Calculated properties

Within r2SCAN, a Zn atom (bonded to 4 O; 2.57 Å from the defect) at interstitial H (charge -1; as a hydroxyl; nearest metals Zn at 2.5 Å, Zn at 2.6 Å, In at 2.8 Å, Ga at 3.0 Å and In at 3.2 Å) in amorphous In-Ga-Zn-O (In:Ga:Zn = 2:1:3) (remark: such values missed their lab check; a learned potential made the glass; it may ionize in a larger cell; metals trap two of the electrons, and in HSE06 such forms are almost never as stable as charge +1; includes a lasting rearrangement of the glass; the sign means little, as η is near 1) is found to have a quadrupole coupling C_Q of ⁶⁷Zn of -22.5 MHz and a field-gradient asymmetry η of 0.93.
The recoil ejection of V from the surface of clean VN(100) surface (8.125 eV V recoil perpendicular to and away from the surface, site 0.33 Å below the outermost atom, 5 V–N surface bonds, cell area 0.67 nm², 0 K, one run) was studied in r2SCAN molecular dynamics, where its gain in potential energy (at 110.62 fs) equals 7.08 eV and its gain in potential energy (at 141.49 fs) equals 7.23 eV.
The Mn-C pair (Mn on Al's site and C off-centre on a vacant Ni site) in NiAl (Pm-3m) (CsCl type structure, 108-site supercell, 3.78 Å apart, on lattice sites 4.75 Å apart, sharing 1 host neighbour, C beside 1 Ni and 4 Al) was studied in r2SCAN, where its shortest C-Ni distance equals 1.95 Å and its displacement of C off the lattice site equals 1.13 Å.
Within r2SCAN+rVV10, an N atom (in C2H6NZr; bonded to 2 C and Zr) of the adsorbed product of the step O-H* + (O)2Zr(NMe2)2* → (O)3Zr(NMe2)* + HNMe2 (earlier: Zr(NMe2)4 binds at O-H and loses NMe2 as HNMe2, then the grafted group loses NMe2 as HNMe2 to another O-H) on am-SiO2 with a surface OH concentration of 4.1 per nm² (surface coverage 0.69 nm⁻²) (remark: one small patch, and a learned potential made the glass; the surface is metastable, as it has a lower form; the product may have lower forms) is found to have a bond length N-C of 1.45 Å, a bond length N-Zr of 1.99 Å and a height above the adsorbate-free surface's top heavy atom of 2.0 Å.
Within a mean-field microkinetic model on rev-vdW-DF2 (worse than guessing on published processes), thermal ALD of Pt on Pt(111) from Pt(CH2CHCH2)2, then O2 (doses: 10 Pa for 2 s then 100 Pa for 10 s, with 5 s purges) (remark: this model missed its lab check; the precursor already loosens a ligand as it lands; the model has no sink for the precursor's carbon, so any that stays limits growth; unlimited, CVD-like growth from an endless supply of gas, with solid C favoured) is found to have a net Pt growth per cycle (100 °C) of 35 atoms/nm², a net Pt growth per cycle (200 °C) of 17000 atoms/nm² and a net Pt growth per cycle (400 °C) of 21 atoms/nm².
Within DD-RSH-CAM, vanadium on the Hf site in HfO2 (#137) (remark: a charge may not be stable; this method missed its lab check on levels) is found to have a zero phonon line (electron capture at charge 0) of 4.38 eV, a relaxation energy (electron capture at charge 0) of 1.70 eV, a mean phonon energy (electron capture at charge 0) of 76 meV, a lower bound on the Huang Rhys factor (electron capture at charge 0) of 22.5, a classical barrier to nonradiative capture (electron capture at charge 0) of 1.05 eV and an emission peak if radiative (electron capture at charge 0) of 2.68 eV.
Within HSE06 ΔSCF on r2SCAN+rVV10 geometries, a Cl atom (in Cl2Ti; bonded to Ti, and to 2 Zn of the surface) of the adsorbed product of the step TiCl3* → TiCl2* + Cl* (earlier: TiCl4 dissociates at its bond to Cl) on clean (10-10) surface of wurtzite ZnO (surface coverage 0.75 nm⁻²) (remark: its lab check passed, but had no case like this; the product may have lower forms) is found to have a core-level Cl 2p3/2 binding energy (from the vacuum level of the adsorbate-free surface, calibrated to one measured line) of 204.66 eV.
Within r2SCAN, an O atom (bonded to 1 In and 3 Zn; 3.39 Å from the defect) at an O vacancy with one H 3.4 Å away (charge -1; as H on metal; the missing O was bonded to 1 Ga and 2 Zn; the metals nearest to the vacant site are Zn at 1.6 Å, Zn at 1.7 Å, Zn at 2.1 Å, Zn at 2.2 Å and Zn at 3.3 Å) in amorphous In-Ga-Zn oxide (In:Ga:Zn = 1:1:4) (remark: such values missed their lab check; a learned potential made the glass; it may ionize in a larger cell; metals trap two of the electrons, and in HSE06 such forms are almost never as stable as charge +1; includes a lasting rearrangement of the glass) is found to have a quadrupole coupling C_Q of ¹⁷O of -3.17 MHz and a field-gradient asymmetry η of 0.77.